DFT results

When delta-GaSe (P63mc) is calculated with DFT (LDA), the electron effective mass is 0.10 m₀. Measurements on GaSe (phase not stated) find an electron mass of 0.5 m_e (in the basal plane, indirect-gap conduction band minimum).